With rVV10, we obtain for a rhenium dopant on a hafnium site (Re$_{\mathrm{Hf}}$) (10-fold site) in Hf$_3$Te$_2$ in I4/mmm (sublattice concentration 1/15) a substitution energy of 0.4 eV.
With r²SCAN+SOC, we obtain for a zinc dopant on a copper site (Zn$_{\mathrm{Cu}}$) in Cu$_2$Pd$_9$Mg in P4/mmm (sublattice concentration 1/8) (remark: doubtful: it includes the strain energy of another functional's geometry) a substitution energy of -1.0 eV.
Calculations on a hafnium dopant on a scandium site (Hf$_{\mathrm{Sc}}$) in AgNi$_2$Sc in P4/mmm (sublattice concentration 1/8) with HSE06 (remark: doubtful: it includes the strain energy of another functional's geometry) yield a substitution energy of 0.7 eV.
Calculations on Pb substituting for Pd in PdSe2 in Pa-3 (1 in 8) with PET-OMat-S (machine-learned potential) yield a substitution energy of 0.6 eV.
Calculations on Sn on the In site (SnIn) (site 1 of 2) in In4GaAlAs6 (indium gallium aluminum arsenide) in C222 (1 in every 8 substituted) with r²SCAN+rVV10+SOC (remark: doubtful: it includes the strain energy of another functional's geometry) yield a substitution energy of 1.2 eV.
Calculations on an indium dopant on a tin site (In$_{\mathrm{Sn}}$) (site 3 of 3) in Sn$_3$BaS$_4$ in Pm (sublattice concentration 1/12) with PBEsol yield a substitution energy of 0.5 eV.
Calculations on a silicon dopant on a gallium site (Si$_{\mathrm{Ga}}$) (site 1 of 6) in Ga$_2$NP in Cm (sublattice concentration 1/12) with PBEsol yield a substitution energy of 0.3 eV.
Calculations on a tantalum dopant on a titanium site (Ta$_{\mathrm{Ti}}$) in Ni$_4$Ti$_3$ in R-3 (sublattice concentration 1/12) with PET-OMat-S (machine-learned potential) yield a substitution energy of 0.5 eV.
Calculations on N substituting for O (next to 6 Sr) in Sr3CaO4 in Pm-3m (1 in 16) with SevenNet-0 (machine-learned potential) yield a substitution energy of 5.5 eV.
Calculations on Pb substituting for Ga (site 4 of 4) in In2Ga4P5Sb in Cm (1 in 12) with r²SCAN yield a substitution energy of 1.9 eV.
Calculations on a hafnium dopant on a zirconium site (Hf$_{\mathrm{Zr}}$) (next to 6 C) in In$_2$Zr$_8$C$_3$N$_3$ in P-3m1 (sublattice concentration 1/24) with r²SCAN+SOC (remark: doubtful: it includes the strain energy of another functional's geometry) yield a substitution energy of -0.1 eV.
With MACE-MPA-0 (machine-learned potential), we obtain for a carbon dopant on an oxygen site (C$_{\mathrm{O}}$) (next to 1 Cu) in Sr$_2$CuO$_3$ (distrontium cuprate) in Immm (sublattice concentration 1/15) a substitution energy of 7.1 eV.
With HSE06, we obtain for an osmium dopant on an iron site (Os$_{\mathrm{Fe}}$) (next to 3 Co, 7 Fe and 4 Ga) in Ga$_2$CoFe$_4$ in R-3m (sublattice concentration 1/16) (remark: doubtful: it includes the strain energy of another functional's geometry) a substitution energy of 0.1 eV.
Calculations on a tantalum dopant on a titanium site (Ta$_{\mathrm{Ti}}$) in Cu$_4$PtTi in F-43m (sublattice concentration 1/4) with PET-OMat-S (machine-learned potential) yield a substitution energy of 0.4 eV.
Calculations on a tin dopant on a germanium site (Sn$_{\mathrm{Ge}}$) in Ni$_3$TiGe$_2$ in P6$_3$/mmc (sublattice concentration 1/12) with r²SCAN yield a substitution energy of 0.7 eV.
Calculations on an aluminum dopant on a cadmium site (Al$_{\mathrm{Cd}}$) (3-fold site) in Tl$_2$Cd$_3$Sb$_3$ in P-1 (sublattice concentration 1/12) with PBEsol yield a substitution energy of 0.3 eV.